Calculated properties

## a-Hf0.93Pb0.07O1.93
DFT-r2SCAN results
remark: a learned potential made the glass
static dielectric constant: 19.5

## a-Al0.38Hf0.36La0.26O1.68
DFT-r2SCAN results
remark: a learned potential made the glass
static dielectric constant: 16.5

## a-Ge0.25Sb0.05Se0.7
DFT-r2SCAN results
remark: a learned potential made the glass
static dielectric constant: 8.75

## a-InSnOx (In:Sn = 77:23)
DFT-r2SCAN results
remark: a learned potential made the glass
static dielectric constant: 15.4

## amorphous Hf79Nb21 oxide
DFT-r2SCAN results
remark: a learned potential made the glass
static dielectric constant: 19.3

## a-Ge0.33Te0.21Se0.34S0.12
DFT-r2SCAN results
remark: a learned potential made the glass
static dielectric constant: 12.2

## a-Al0.41Hf0.22Sc0.21Si0.16O1.69
DFT-r2SCAN results
remark: a learned potential made the glass
static dielectric constant: 11.6

## a-Sn0.68Si0.22Mg0.1O1.9
DFT-r2SCAN results
remark: a learned potential made the glass
static dielectric constant: 11.4